When the (110) surface of LiTaCoAl [F-43m] (12.5 Å film) is calculated with r2SCAN, the calculated band gap is 0.00 eV.

When Vac(Ga)[0] (site 3 of 7) in Ga7AlTe4Se4 [#156] (48-atom supercell, elemental reference states) is calculated with HSE06+D3(BJ) (remark: doubtful: it includes the strain energy of another functional's geometry), the formation energy is 2.19 eV.

We ran r2SCAN on the (100) surface of Nb6VPt [I4/mmm] (11.4 Å film) and found that its surface energy is 2.31 J/m².

When the (1 0 0) face of BaAg2Al2 [#129] (thickness t = 9.2 Å) is calculated with HSE06 (remark: doubtful: it includes the strain energy of another functional's geometry), the surface energy is 0.74 J/m².

We ran r2SCAN+rVV10 on Os(Fe) (site 1 of 4) in Sc3Fe8Ga [#8] (1/24 substitution) and found that its density of states within about 0.4 eV of the Fermi level is 0.701 states/eV per atom, its spin polarisation near the Fermi level is -32.11 %, its net spin moment of the cell is 46.05 μB and its largest spin moment on one atom is 2.558 μB.

When the (11-20) surface of Mn4GaC2As [P-6m2] (5.8 Å film) is calculated with LDA, the density of states within about 0.2 eV of the Fermi level is 0.777 states/eV per atom, the spin polarisation near the Fermi level is -34.05 % and the largest spin moment on one atom is 2.356 μB.

When a neutral H interstitial in Co3PdN [Pm-3m] (35-atom cell) is calculated with r2SCAN, the largest shift of a host atom is 0.027 Å.

We ran PBEsol on the (1 0 0) face of W2CoPt [#139] (thickness t = 5.6 Å) (remark: doubtful) and found that its density of states within about 0.2 eV of the Fermi level is 1.120 states/eV per atom.

We ran HSE06 on Ti6N5 [#12] and found that its calculated band gap is 0.00 eV.

We ran PBEsol on ZrIr2Cu [#123] and found that its density of states within about 0.4 eV of the Fermi level is 0.699 states/eV per atom, its shear modulus (Hill average) is 110.0 GPa, its Young's modulus (Hill average) is 286.6 GPa, its elastic constant C11 is 358.2 GPa, its elastic constant C12 is 173.0 GPa and its elastic constant C13 is 193.4 GPa.

We ran r2SCAN+rVV10+SOC on the (11-20) face of ZrAgAl [#187] (thickness t = 6.7 Å) and found that its work function is 4.31 eV.

When AgCu5 [#123] is calculated with MACE-MPA-0 (machine-learned potential), the shear modulus (Hill average) is 41.23 GPa, the Young's modulus (Hill average) is 110.9 GPa, the elastic constant C11 is 186.3 GPa, the elastic constant C12 is 67.96 GPa, the elastic constant C13 is 109.5 GPa and the elastic constant C33 is 132.3 GPa.